{"compound": "CH3C(O)CHC(O)O adsorbed on Cu(111)", "method": "rev-vdW-DF2", "shortest bond from adsorbate O to surface Cu [Å]": 1.97, "shortest bond from adsorbate C to surface Cu [Å]": 2.18, "longest C-C bond length within the adsorbate [Å]": 1.50, "longest C-O bond length within the adsorbate [Å]": 1.30}